| crystal | system | theory | remark | optical effective mass of the electrons [m_e] | unscreened plasma energy [eV] |
|---|---|---|---|---|---|
| HfS2 (P-3m1) with Br replacing 5.56% of the S atoms, i.e. 1.7×10²¹ Br atoms per cm³ | periodically doped bulk layered solid, neutral dopants, cell held at the pristine r2SCAN+rVV10 size and shape, no spin-orbit interaction | LAK on r2SCAN+rVV10 geometries | the same calculation in HSE06 missed its lab check | 0.791 | 1.70 |